Simulation summary

RPBE at r2SCAN's lattice run on cubic aluminum arsenide, tellurium–hydrogen complex (Te_As–H_i), charge 0, C3v symmetry, local vibrational mode: the highest of 2, mainly a stretch of Al-H finished: ω_harm (64-site cell, 1 k-point) = 1474 cm^-1
harmonic transition-state theory on RPBE//rev-vdW-DF2 run on dissociation of adsorbed CH3OH into adsorbed CH3O and H on C2H5-precovered Ru(10-15) (5.9 C2H5 per nm²), in-plane cell area 1.35 nm² (remark: the layer has a lower arrangement that the search missed; the search may have missed a lower arrangement of the layer; the reactant is unbound in this method, so this means little) finished: 200 °C forward rate constant, log10(k/s⁻¹) = 5.9, 300 °C forward rate constant, log10(k/s⁻¹) = 7.1, 400 °C forward rate constant, log10(k/s⁻¹) = 8.0
optB88-vdW//rev-vdW-DF2 run on reaction Sc(Me-amd)Cp2(g) + 3 [AlCl3]2(g) + 8 H2(g) → Al3Sc(s) + Al(Me-amd)Cl2(g) + 2 AlCp(g) + 16 HCl(g), Me-amd: N,N'-dimethylacetamidinate (remark: this method missed its lab check, putting depositions too far uphill) finished: E_elec(products) − E_elec(reactants) = 23.25 eV, Gibbs reaction energy at 200 °C, all gases at 1 bar each = 18.00 eV, Gibbs reaction energy at 300 °C, all gases at 1 bar each = 16.94 eV, Gibbs reaction energy at 400 °C, all gases at 1 bar each = 15.90 eV
optB88-vdW//rev-vdW-DF2 run on RhCl on Al/Rh-terminated RhAl(110) with 4.0 preadsorbed Cl atoms/nm², in-plane cell area 1.01 nm² (remark: the same calculation in rev-vdW-DF2 missed its lab check on clean surfaces) finished: E_f [reference phases: Rh(s), HCl(g), H2(g)] = -0.17 eV, coverage-induced change in adsorption energy from the clean surface (positive if weaker) = 0.11 eV
r2SCAN+rVV10//rev-vdW-DF2 run on the reaction HfHCl2* → HfCl2* + H* on Hf/N-terminated HfN(100) (remark: the same calculation in rev-vdW-DF2 missed its lab check) finished: Ea from the adsorbed reactant = 0.77 eV
r²SCAN run on diamond cubic Si (Fd-3m), Au on Si's site next to Se on Si's site, in its lowest form at each charge finished: defect relaxation volume for q = 0 = 8.5 Å^3, lower bound over defect orientations of the formation energy change per unit tensile biaxial strain in the (001) plane, defect charge 0 = -109 meV/%, upper bound over defect orientations of the formation energy change per unit tensile biaxial strain in the (001) plane, defect charge 0 = -44 meV/%, strain derivative of the defect formation energy for uniaxial stress along [110] (tensile strain positive), charge state 0, minimum over defect orientations = -73 meV/%, strain sensitivity of the defect formation energy under [110] uniaxial tensile stress, signed maximum over orientations (q = 0) = 7 meV/%
r2SCAN ΔSCF on r2SCAN+rVV10 geometries run on clean Ir(111), C atom (bonded to O and 2 C; one of 3 alike) of intact adsorbed Ir(acac)3, surface coverage 0.63 nm⁻² (remark: its lab check passed, but had no case like this; a charge-transfer final state, so the main line may lie higher) finished: C 1s BE (vs. EF, one-point calibration to experiment) = 286.12 eV
rev-vdW-DF2 run on clean MgO(100) surface, ordered monolayer of the thiol C12H26S (R-SH → RS* + H*, R = dodecyl, H* on a surface anion), 2-molecule cell, 3.25 molecules/nm² (remark: this kind of calculation missed its lab check; protons moved, so the layer isn't quite the equation's product) finished: adlayer thickness from the outermost atom of the uncoated surface to that of the adsorbates, disregarding hydrogen = 11.2 angstrom
PBEsol run on WPt2 (Immm) finished: unit cell dimension a = 2.7607 angstrom, cell length b = 3.9381 angstrom, c-axis lattice parameter = 8.2623 angstrom
PBE0-D3(BJ)//ωB97X-D3(BJ) run on gas-phase dissociation YEt2(OH) → YEt(OH) + C2H5 (remark: not checked against measurements) finished: D_0 = 2.56 eV
LAK on r2SCAN geometries run on amorphous Ga-Zn oxide (Ga:Zn = 2:1), Ga atom (neighbours O at 1.87, 1.92, 1.96 and 2.08 Å; H at 1.61 Å; nearest metal Zn at 2.86 Å; 1.61 Å from the defect) at an O vacancy with one H 2.5 Å away (charge -1; as H on metal; the missing O was bonded to 2 Ga and 2 Zn; the metals nearest to the vacant site are Zn at 1.6 Å, Ga at 2.1 Å, Ga at 2.2 Å, Zn at 2.4 Å and Ga at 3.6 Å) (remark: such values missed their lab check; a learned potential made the glass; metals trap two of the electrons) finished: ⁷¹Ga quadrupole coupling C_Q (eQV_zz/h) = -21.7 MHz, quadrupolar asymmetry = 0.76
RPBE run on Ru-doped Rh(111)/bcc Ta(110) coincidence interface, one impurity atom per 0.75 nm², near-coincidence match of 6:5 surface cells, in-plane rotation 19.5°, misfit accommodated by straining the tantalum -0.4% and -2.4% (remark: the same calculation in r2SCAN missed its lab check; an idealized interface, with no sites tried inside the Ta; the conductor would break within itself first) finished: Δ(2γ_int) per solute atom in the Rice-Wang model, solute on the Rh fracture surface (negative = embrittling) = -0.16 eV